## orthorhombic Zn2HgCdS4 (Fmm2)
PBE0-1/3 results
remark: doubtful: it includes the strain energy of another functional's geometry
total energy with respect to the I-4-ordered phase: 10.11 meV/atom

## tetragonal ReRb2CsO4 (I-42m)
SevenNet-0 (machine-learned potential) results
total energy with respect to the I-4-ordered phase: -15.86 meV/atom

## orthorhombic Al2AgCuTe4 (Ama2)
DFT (PBEsol) results
total energy with respect to the I-4-ordered phase: 56.78 meV/atom